Pd3Sb (Cmcm); PBEsol; volume: 16.0 Å³ per atom
ScHfSi (Pnma); PBE; net moment: 0.00 μB per atom
KMnO2 (Pmmn); r2SCAN+U+rVV10; calculated least direct gap: 2.51 eV
NaNO3 (Cmcm); r²SCAN; calculated band gap: 3.58 eV
Mg4CoNi3Si4 (P-42m); r²SCAN; density: 4.14 g/cm³; energy above competing phases: 43 meV/atom; cohesive energy: 4.05 eV/atom; states at Fermi level: 0.41 per eV per atom
Rb4CuAuC4 (R-3m); HSE06; volume: 29.4 Å³ per atom
Na5LaP8O24 (P422); r²SCAN; volume: 12.6 Å³ per atom
PbReO4Cl (Pmn21); r2SCAN+rVV10; energy of formation: -1.71 eV per atom